1. Si$_{0.5}$Ge$_{0.5}$(100)-(2×1):H (1 H per dimer atom), reaction Ge-H* + Si2H6 → Ge-SiH3* + SiH4, surface cell area 1.22 nm², p = 10 Pa: transition-state theory on ωB97M-V//r2SCAN+rVV10 (remark: r2SCAN+rVV10 missed its lab check on sticking probabilities; one random arrangement of the alloy; with estimated vibrations) log₁₀ of the net reaction rate per surface site (s⁻¹) at 150 °C, side reactions ignored -23.8, log₁₀ of the net reaction rate per surface site (s⁻¹) at 250 °C, side reactions ignored -19.1, log₁₀ of the net reaction rate per surface site (s⁻¹) at 350 °C, side reactions ignored -15.8, log₁₀ of the net reaction rate per surface site (s⁻¹) at 450 °C, side reactions ignored -13.4
2. thermal ALD of Mo on Mo(321) from MoCl4, then SiH4, doses: 10 Pa for 2 s then 100 Pa for 10 s, with 5 s purges: a mean-field microkinetic model on rev-vdW-DF2 (worse than guessing on published processes) (remark: this model missed its lab check; every site acts as a step edge in the model; some by-products' volatility is assumed; by-products leave only because the model's crowding weakens their binding; self-limited growth, with solid Mo3Si favoured) net Mo growth per cycle at 100 °C 8.6 atoms/nm², net Mo growth per cycle at 200 °C 7.5 atoms/nm²